PBEsol run on MgBeSe2 (Cm) finished: elastic Debye temperature θD = 318.0 K
PBEsol run on Al7P5As2 (R3m), neutral interstitial aluminum, 56-atom simulation cell, with respect to the elemental phases (remark: doubtful) finished: defect formation energy = 3.22 eV